compound & symmetry & system & method & remark & result \\
\hline
bare α-Al2O3(0001) & - & ordered monolayer of the thiol C12H26S (R-SH → RS* + H*, R = dodecyl, H* on a surface anion), 3.41 molecules per nm², 2 per cell & optB88-vdW on rev-vdW-DF2 geometries & not checked against measurements & per-molecule reaction energy ΔE$_r$ (from the uncoated surface and gaseous reactant, ΔE$_r$ < 0 favorable) -2.81 eV \\
α-cristobalite SiO2(101) with 4.9 single silanols per nm² & - & O atom (in C4H10AlO4; bonded to C and Al; accepting an H bond from O) of the adsorbed product of the step O-AlMe(OiPr)* + O3 → O-Al(OiPr)(OOOMe)* (earlier: AlMe2(OiPr) monomer binds at O-H and loses Me as CH4), coverage 0.61 per nm² & r2SCAN ΔSCF on r2SCAN+rVV10 geometries & its lab check passed, but had no case like this; the product may have lower forms & O 1s binding energy (referenced to the vacuum level of the adsorbate-free surface, calibrated to one measured line) 537.09 eV; E$_B$(O 1s) − E$_B$(substrate O 1s) -0.88 eV; ΔBE_initial(O 1s) vs. substrate peak -0.69 eV; O 1s final-state shift vs. the substrate line -0.19 eV \\
chlorine at the Σ17 (410)[001] symmetric tilt boundary in face-centered cubic copper & - & solute concentration at the boundary of 1 atom/0.79 nm² & RPBE & only its sign in r2SCAN was checked against measurements & Δ(2γ_int) per solute atom in the Rice-Wang model, solute at its most stable site on either fracture surface (negative = embrittling) -2.67 eV \\
pristine Ru(0001) & - & ordered monolayer of the alkyne C20H38 (R-C≡CH → RCC* + ½ H2, R = octadecyl), 2-molecule cell, 4.54 molecules/nm² & rev-vdW-DF2 & this kind of calculation missed its lab check; such tilts were far too large & mean chain tilt from the substrate normal 38 ° \\
dissociation of adsorbed HCO into CH* and O* on Al-terminated θ-CuAl$_2$(001) & - & - & rev-vdW-DF2 & not checked against measurements & reaction energy with each species adsorbed separately -1.94 eV \\
gallium nitride & - & complex formed by a fluorine-for-nitrogen substitution and a vacant gallium site, charge +2, spin 3/2, about Cs symmetry, nucleus: Ga with 4 N at 1.93 to 1.95 Å, 1.94 Å from the atom with the most spin, mean of 2 alike & PBEsol on HSE06 geometries & a state with opposed spins is lower; the ground state is unsure & ⁶⁹Ga nuclear quadrupole coupling eQV_zz/h 10.9 MHz; Voronoi atomic spin population ρ -0.001 electrons \\
otherwise H-terminated Si(001)-2×1 & - & gain peak (mostly the Ge-H stretch of GeH bonded to Ge and two Si) in the infrared difference spectrum (after less before, reacting groups only, field normal to the surface, 20 cm-1 line width) of the step SiH4(g) → SiH3* + H* (at the two atoms of one dimer (bare Ge and bare Ge)), 2.4 nm² per periodic cell & r2SCAN+rVV10 & the product may have lower forms & harmonic normal-mode frequency 2059 cm-1 \\
polar orthorhombic HfO$_2$ (space group 29) with a cation-site Ti fraction of 6.25% & - & one Hf$_{30}$Ti$_2$O$_{64}$ quasi-random supercell as a single-domain (001) film, equibiaxial strain of +2%, Voigt axes set with 1 on the long axis and 3 on the polarization vector counted from the fluorite structure & DFT (PBEsol) & not checked against measurements & stress-form piezoelectric constant (e33) -2.13 C/m2; stress-form piezoelectric constant (e31) -3.61 C/m2; stress-form piezoelectric constant (e32) -2.11 C/m2; stress-form piezoelectric constant (e15) -0.73 C/m2; stress-form piezoelectric constant (e24) 0.48 C/m2 \\
4H-silicon carbide & - & rhenium-for-silicon substitution, Wyckoff 2b site, 4-fold coordinated by C, mean neighbour distance 1.89 Å & DD-RSH-CAM & - & PL band width W(300 K) for hole capture by the 0 state 0.36 eV \\
amorphous SiOCN with 11% H (modelled as Si40O40N18C10H14) & - & one triplet O2 molecule, at one cell's lowest site, centred 2.95 Å from the nearest atom of the undisturbed glass, closest contact O to H 2.54 Å & r2SCAN on r2SCAN+rVV10 geometries & not checked against measurements; the glass is a bond-switching model; the search can miss sites where the gas takes an electron or reacts & binding energy of the dissolved species in the host (free gas as zero, negative if bound) -0.10 eV \\
amorphous indium zinc oxide (In:Zn = 5:1) with self-trapped holes forming a peroxide defect of charge +2 & - & within a few angstroms of one oxygen site at the valence band top, originally bonded to zinc at 1.90 Å and indium at 2.09 and 2.22 Å, Fermi level at the conduction band bottom, relative to the film without the defect & DD-PBE0 & a learned potential made the glass; not checked against measurements, and a related check on crystals missed; one site in one model & defect formation energy E^f[X^q] for q = +2 2.36 eV \\
Ti_Al substitutional defect at the coincidence interface between Al$_3$Sc(111) and O-terminated SiO$_2$(0001) (α-quartz) & - & substitutional on Al (0.4 Å from the interface plane, one solute per 0.87 nm²), 3:4 commensurate cells, misorientation 30°, SiO$_2$ strains 1.7% and 1.7% & DFT (r2SCAN) & not checked against measurements; an idealized interface, with no sites tried inside the SiO2; the partner has distorted; a lower structure may exist & energy of the segregated solute minus that of the solute on a substitutional site in bulk Al$_3$Sc -0.65 eV \\
near-interface regular oxygen atom, a-HfO$_2$ on a-InGa$_3$Zn$_2$O$_8$ & - & 0.7 Å into the amorphous InGa3Zn2O8 from interface 2, total charge +1, reaction: O-H → H on another O, sought towards the channel's middle & hybrid DFT (HSE06) & one path at one site in one model; an end point may not be fully relaxed; may include a change elsewhere in the stack; the products have a lower arrangement; not checked against measurements & barrier height for the reverse reaction 0.23 eV; reaction energy (negative = exothermic) -0.11 eV \\
rhodium aluminide & Pm-3m, #221 & unsupported (110) film with a thickness of 1.05 nm, made, 5 ML, T = 300 K, I ∥ [001] & PBEsol + non-self-consistent spin-orbit coupling on rescaled r2SCAN geometries & not checked against measurements & conductance per unit width in the ballistic limit 9.14 G₀/nm; ballistic conductance normalised to cross-sectional area 0.674 ×10¹⁵ S/m²; Sharvin conductance per unit area relative to the bulk value 1.41; conductivity relative to bulk at the same constant relaxation time 1.22 \\
monoclinic HfO2 & P21/c & interstitial O, in its lowest form at each charge & hybrid DFT (HSE06) & not checked against measurements & relaxation volume at charge -2, Fermi level at the top of the valence band 2.4 Å3; V$_{rel}$ (q = -2, E$_F$ = CBM) 2.3 Å3; ∂E^f/∂ε$_{biax}$, (001) plane, tensile ε > 0, q = -2, E$_F$ = VBM -6 meV/%; ∂E$_{form}$/∂ε for [100] uniaxial loading with free lateral relaxation, tensile strain positive, charge -2, Fermi energy at the VBM -3 meV/% \\
amorphous In-Ga-Zn-O (In:Ga:Zn = 3:1:2) & - & O atom (bonded to 3 In and 1 Zn at 1.94 to 2.34 Å), undefected host, quenched structure no. 7 & HSE06 on r2SCAN geometries & such values missed their lab check; a learned potential made the glass & electric quadrupole coupling constant C_Q of the O-17 nucleus -1.88 MHz \\
gaseous Sb(CF3)3⁻ & - & doublet, anion of: tris(trifluoromethyl)antimony & ωB97X-D3(BJ) & - & shortest centre–ligand Sb–C bond distance 2.220 Å; longest Sb–C distance from the central atom to a ligand 2.355 Å; C-Sb-C bond angle (min.) 84 °; widest angle at antimony between two Sb–C bonds 142 ° \\
amorphous In-Ga-Zn-O (In:Ga:Zn = 2:1:2) & - & O atom (bonded to 3 In; 3.11 Å from the defect) at interstitial H (charge -1; as H on metal; nearest metals In at 1.8 Å, Zn at 1.8 Å, In at 3.0 Å, Zn at 3.1 Å and Zn at 3.2 Å) & HSE06 on r2SCAN geometries & such values missed their lab check; a learned potential made the glass; usually not the lowest form at this charge & electric quadrupole coupling constant C_Q of the O-17 nucleus 4.05 MHz \\
Si0.5Ge0.5(100)-(2×1), with one H on each dimer atom & - & etch step (*Ge)2(*GeH)Si(OH) + H2O(g) + H2O(g) → (*Ge)(*GeH)Si(OH)2 + *GeH + H2O(g) (H2O breaking the Si-Ge back bond, with a second H2O as the proton's relay), at the Si that starts bonded to O at 1.66, Ge at 2.39, Ge at 2.39 and Ge at 2.46 Å, whose 2.39 Å bond breaks, 1.22 nm² cell & transition-state theory on RPBE//r2SCAN+rVV10 & r2SCAN+rVV10 missed its lab check on barriers; one random arrangement of the alloy & log₁₀ of the surface reaction rate constant k (s⁻¹) from the adsorbed state at 25 °C -14.9 \\
diamond-cubic Ge & Fd-3m & Ag migration by the interstitial mechanism, path: the lowest for long-range travel, charge +1 & DFT (r2SCAN) & this method missed its lab check & migration volume ΔV$_m$ = ∂E$_m$/∂P 3.3 Å3; slope of migration energy vs. tensile biaxial strain in the (001) plane -19 meV/%; minimum strain derivative of the migration barrier over orientations, uniaxial stress along [110] (tensile strain positive) -25 meV/%; max. dE_m/dε over orientations (uniaxial stress ∥ [110], tensile ε > 0) 6 meV/% \\
interfacial N in the Rh(111)/Ti-TiN(111) coincidence interface (Ti-terminated TiN) & - & most stable interstitial site, one solute atom per 1.00 nm², matched at 16:13 surface cells, rotated by 13.9°, TiN strained by -0.4% and -0.4% & DFT (r2SCAN) & not checked against measurements; an idealized interface, with no sites tried inside the TiN & solute segregation energy, referenced to an interstitial site in bulk Rh (negative values favour segregation) -2.04 eV \\
amorphous In-Zn oxide (In:Zn = 2:1) & - & Zn atom (bonded to 4 O at 1.97 to 2.07 Å), defect-free, quenched sample 2 & LAK on r2SCAN geometries & such values missed their lab check; a learned potential made the glass & nuclear quadrupole coupling constant C_Q of ⁶⁷Zn -17.9 MHz \\
SiH* dissociation into H* and Si* on F-covered Mo(110) (10.7 F atoms nm⁻²) & - & slab cell with a surface area of 1.12 nm² & rev-vdW-DF2 & the layer has a lower arrangement that the search missed; the layer rearranges into a higher form than its reference, and a lower one may exist; the saddle is mainly another motion than the bond's breaking & transition-state Si–H bond length for the bond being broken 1.76 Å; abs(ν$_{imag}$) at the TS, rigid slab 182 cm-1; net adsorbate charge at the transition state from Bader analysis -0.32 e; zero-point energy correction to the forward activation energy -0.06 eV \\
pristine Ir(111) & - & B atom (in BH; bonded to H, and to 3 Ir of the surface) of reacted BH3 (split into BH (on Ir) and 2 × H (on Ir)), surface coverage 0.98 nm⁻² & RPBE ΔSCF on r2SCAN+rVV10 geometries & its lab check passed, but had no case like this; other products may be lower & BE(B 1s) relative to the Fermi edge with single-line experimental calibration 188.80 eV \\